Computed values

Formula	System	Theory	Remark	log10 of the equilibrium site occupancy (fraction of sites) by the intact molecule at 250 °C, neglecting reactions
a-SiO2 (4.1 OH/nm²)	thiophene adsorbed, supercell area 1.45 nm², p_gas = 10 Pa	transition-state theory on HSE06-D3(BJ)//r²SCAN+rVV10	not checked against measurements; one patch of a glass that a learned potential made; the reference surface relaxed to a lower form; the slab has a lower form	-4.8